ZrNiAuAl [P-6m2] by r2SCAN -> nearest neighbours (Ni–Al) 2.49 Å, nearest neighbours (Au–Al) 2.65 Å, nearest neighbours (Zr–Au) 2.78 Å, nearest neighbours (Zr–Ni) 2.81 Å